Computed values

| formula | space group | case | functional | remark | result |
|---|---|---|---|---|---|
| Ru (ruthenium metal) | Fm-3m | Ru-site As at the (111) ISF | r2SCAN (VASP) | not checked against measurements; the reference site may not be converged | ΔE_seg (site adjacent to the fault plane, nearest position, negative = segregation favored) 0.525 eV; segregation energy at the lowest-energy site near the fault (negative = bound) -0.031 eV |
| amorphous Al2O3 surface with an OH density of 7.2 nm⁻² | - | reaction O-H* + MoCl5 → O-MoCl4* + HCl at a full inhibitor layer of pivalic acid (bound by tBuCOOH + OH* → C5H9O2* + H2O; 3.6 per nm²), 1.11 nm² cell | HSE06-D3(BJ)//r2SCAN+rVV10 | not checked against measurements; from a constrained structure, not a true saddle; one patch of a glass that a learned potential made; the slab has a lower form | energy of the transition state with respect to the separated reactants 3.90 eV; barrier height measured from the adsorbed state 4.42 eV; ETS(inhibited) − ETS(uninhibited), each at its best site 5.34 eV |
| InGaZnO4 (IGZO) | P2/m | defect pair of the H interstitial and a Zn-site vacancy, Ga and Zn ordered in rows, charge 0, spin 1/2, about C1 symmetry, nucleus: O with 1 Ga at 1.94 Å and 3 In at 2.21 to 2.23 Å, 2.67 Å from the atom with the most spin | HSE06 hybrid DFT | this charge is never the stable one | l = 1 component of the spin population in the atom's PAW sphere 0.035 electrons |
| bare Cu(111) | - | band of the bend of CH bonded to two C (mixed with the C-C stretch of CH bonded to two C; bend of CH bonded to two C and Cu; the 4th highest in wavenumber of 8 such; one mode per cell) at the reacting site after the step aniline → NHPh* + H* (aniline dissociates at a bond to H), 0.9 nm² cell | DFT (PBEsol) | such values missed their lab check in r2SCAN+rVV10; the product may have lower forms | ω_harm 1042 cm⁻¹ |
| hydroxylated monoclinic HfO2(-111) slab carrying 2.3 bridging and 2.3 terminal OH groups per square nanometer | - | band of the Hf-Cl stretch of Cl bonded to two Hf (one mode per cell) at the reacting site after the step O-H* + O-HfCl3* → (O)2HfCl2* + HCl (earlier: HfCl4 binds at O-H and loses Cl as HCl), 1.3 nm² cell | r2SCAN+rVV10 | not checked against measurements; the product may have lower forms | IIR per cell (E ⊥ surface) 7.8 km/mol |
| pair of neutral Cu and Sn atoms in vacuum | - | lowest electronic state found, relative to the separate atoms | scalar-relativistic PBE0 | not checked against measurements | energy relative to the separated atoms at R = 0.3 Å 8983.3 eV; energy relative to the separated atoms at R = 0.35 Å 6028.8 eV; energy relative to the separated atoms at R = 0.4 Å 4214.7 eV; energy relative to the separated atoms at R = 0.45 Å 3029.6 eV; energy relative to the separated atoms at R = 0.5 Å 2159.8 eV; energy relative to the separated atoms at R = 0.6 Å 1150.5 eV |
| P2O5-SiO2 glass with an atomic ratio Si:P of 8:1 (model composition Si32P4O74) | - | one H2 molecule, at one cell's bottleneck, in a ring of 9 Si, 1 P and 10 O atoms, centred 2.13 Å from the nearest atom of the undisturbed glass, closest contact H to O 2.35 Å | r2SCAN+rVV10 | not checked against measurements; the glass is a bond-switching model | Ea for permeation (highest transition state on the easiest route through the glass vs. the free gas) 0.24 eV; diffusion activation energy ED (maximum along the most favourable pathway through the glass, measured from the most stable site) 0.38 eV; ΔZPE (permeation barrier) 0.12 eV |
| amorphous SiO2 surface with an OH density of 4.1 nm⁻² | - | reaction Ru(dmbd)(CO)3 → Ru(dmbd)(CO)2* + CO (Ru(dmbd)(CO)3 = tricarbonyl(2,3-dimethylbutadiene)ruthenium) at a full inhibitor layer of trimethoxy(propyl)silane (bound by Si(nPr)(OMe)3 + H* → SiC5H13O2* + CH4O; 2.8 per nm²), less one molecule per cell,, 1.45 nm² cell | rev-vdW-DF2//r2SCAN+rVV10 | not checked against measurements; a spectator ligand has slipped on or left its metal; one patch of a glass that a learned potential made; the separated products may be too high; the slab has a lower form | overall energy change of reaction from isolated reactants to isolated products 2.04 eV |